ZB GaAs, (110)-oriented surface, 8.1 Å thick by DFT-PBEsol → conduction band minimum below the vacuum level 3.82 eV; vs expt.: electron affinity = 4.07 eV (single crystal, (110) face, photoelectric threshold minus gap)
SnGeSeTe (R3m), (11-20) surface, 6.3 Å film by HSE06@PBE → conduction band minimum below the vacuum level 4.01 eV
GaAlN<sub>2</sub> (Pmc2<sub>1</sub>, orthorhombic), (010)-oriented surface, 16.3 Å thick by PBE+D3(BJ) → conduction band minimum below the vacuum level 3.44 eV
SbScSe<sub>2</sub>Te (R3m, rhombohedral), freestanding sheet, 1L nanosheet by DFT (LDA) (remark: doubtful) → conduction band minimum below the vacuum level 4.16 eV